With DFT (r2SCAN), we obtain for an O atom (neighbours In at 2.14 Å (which has 4 O), In at 2.15 Å (5 O), In at 2.29 Å (5 O), In at 2.37 Å (6 O)) in amorphous ternary oxide containing indium and gallium in a mole ratio of 3 to 1 (quenched structure 6, no defects) (remark: not checked against measurements; a learned potential made the glass) an O 1s XPS binding energy shift (initial-state approximation) referenced to the mean of all O sites in the defect-free film of 0.83 eV.

Calculations on an O atom (bonded to 1 Ga and 3 Zn; 3.66 Å from the defect) at an O vacancy with one H 3.9 Å away (charge -1; as H on metal; the missing O was bonded to 4 Zn; the metals nearest to the vacant site are Zn at 1.6 Å, Zn at 1.8 Å, Zn at 1.9 Å, Zn at 2.1 Å and Zn at 2.9 Å) in amorphous ternary oxide containing gallium and zinc in a mole ratio of 1 to 2 with DFT (r2SCAN) (remark: not checked against measurements; a learned potential made the glass; it may ionize in a larger cell; metals trap two of the electrons, and in HSE06 such forms are almost never as stable as charge +1; without the cell's charged background, about 0.2 eV higher per unit of positive charge; with the core hole its sign may differ) yield an O 1s XPS binding energy shift (initial-state approximation) referenced to the mean of all O sites in the defect-free film of 0.37 eV and a defect-induced initial-state shift in the O 1s binding energy of the same atom of -0.09 eV.

With DFT (r2SCAN), we obtain for an O atom (bonded to 2 In and 2 Zn; 3.28 Å from the defect) at an O vacancy holding two H (charge 0; as two H on metals; the missing O was bonded to 3 In and 1 Zn; nearest metals In at 1.7 Å, Zn at 2.3 Å, In at 2.4 Å, In at 2.7 Å and In at 3.6 Å) in amorphous ternary oxide containing indium and zinc in a mole ratio of 1 to 3 (remark: not checked against measurements; a learned potential made the glass; with the core hole its sign may differ) an O 1s XPS binding energy shift (initial-state approximation) referenced to the mean of all O sites in the defect-free film of -0.21 eV and a defect-induced initial-state shift in the O 1s binding energy of the same atom of -0.05 eV.

Calculations on an O vacancy (charge +2) in a-In2O3 with DFT (r2SCAN) (remark: not checked against measurements; a learned potential made the glass; without the cell's charged background, about 0.2 eV higher per unit of positive charge; with the core hole its sign may differ; some sites aren't minima in HSE06; some sites include a lasting rearrangement of the glass) yield an average over 29 defect sites of the mean initial-state O 1s core-level binding-energy shift of O atoms within 4 Å of the defect, relative to the same atoms without the defect of 0.18 eV, a ΔBE(O 1s) (initial state, with defect minus without for the same atoms, mean over O at r ≤ 4 Å from the defect, min over 29 sites) of -0.02 eV and a ΔBE(O 1s) (initial state, with defect minus without for the same atoms, mean over O at r ≤ 4 Å from the defect, max over 29 sites) of 0.37 eV.